Computed values

| compound | space group | case | method | work function φ [eV] |
|---|---|---|---|---|
| (110) Ti2WAl surface | P4/mmm | 9.1 Å film | rMS-RPBEl | 4.47 |